Simulation summary

formula	symmetry	case	method	result	measured
PtSi	P63/mmc, no. 194	-	DFT-PBEsol	electronic density of states near the Fermi level (within about 0.2 eV) 0.349 states/eV per atom; average Fermi velocity 8.861 10⁵ m/s; polycrystalline shear modulus in the Voigt-Reuss-Hill approximation 57.90 GPa; polycrystalline Young's modulus (Hill) 158.4 GPa; c11 245.4 GPa; c12 190.8 GPa	-
AuSnP	C2	on the lattice of AuSnAs	DFT-PBEsol	electronic density of states near the Fermi level (within about 0.2 eV) 0.126 states/eV per atom	-
Rh3IrCaSr	R3m, no. 160	+1% biaxial strain in the (11-20) plane	DFT-r2SCAN	electronic density of states near the Fermi level (within about 0.2 eV) 0.982 states/eV per atom; strain energy E_s 2.569 meV/atom; average in-plane stress (σ_xx + σ_yy)/2 (tensile > 0) 2.185 GPa	-
hcp Ni	P63/mmc	+3% uniaxial strain along [0001]	WC	electronic density of states near the Fermi level (within about 0.2 eV) 1.895 states/eV per atom; average Fermi velocity 2.285 10⁵ m/s; spin polarization near E_F -81.84 %; maximum local spin moment 0.656 μB	unstrained Ni (fcc, Fm-3m): ordered moment = 0.6 μB (for Ni, 0 K, neutron diffraction)
Zn2SnPbTe4	C2/m, no. 12	on the lattice of CdSnZn2Te4	BLYP	electronic density of states near the Fermi level (within about 0.2 eV) 0.245 states/eV per atom	-
B19 PdTi	-	-	MN15-L	electronic density of states near the Fermi level (within about 0.2 eV) 1.080 states/eV per atom; average Fermi velocity 3.280 10⁵ m/s	-
AlY3Mg2	P-3m1, no. 164	-	MGGAC	electronic density of states near the Fermi level (within about 0.2 eV) 0.701 states/eV per atom	-
CdPbTe2	P4/mmm, no. 123	-	vdW-DF-C09	electronic density of states near the Fermi level (within about 0.2 eV) 0.355 states/eV per atom	-
SnNiCa	P4/nmm, no. 129	+2% uniaxial strain along [001]	TPSS	electronic density of states near the Fermi level (within about 0.2 eV) 0.722 states/eV per atom	-
CuCo2CrN	P4/mmm, no. 123	-	BEEF-vdW	electronic density of states near the Fermi level (within about 0.2 eV) 0.742 states/eV per atom; spin polarization near E_F -38.30 %; maximum local spin moment 2.028 μB	-
ScPd6Sb	P4/mmm	+2.4% biaxial strain in the (100) plane, other dimensions held	DFT-r2SCAN	electronic density of states near the Fermi level (within about 0.2 eV) 0.359 states/eV per atom; average in-plane stress (σ_xx + σ_yy)/2 (tensile > 0) 7.698 GPa	-
GaMg5Ag4	P4/mmm, no. 123	-	DFT-PBEsol	electronic density of states near the Fermi level (within about 0.2 eV) 0.310 states/eV per atom	-